Computed values

Compound; System; Functional; Remark; Change in vacuum level on surface modification, aligned to the potential in the slab interior [eV]
HCl/a-HfO2 at 1.7 HCl adsorbed per nm², with 6.7 OH per nm² before adsorption; 1.20 nm² cell; rev-vdW-DF2//r2SCAN+rVV10; one patch of a glass that a learned potential made; 0.50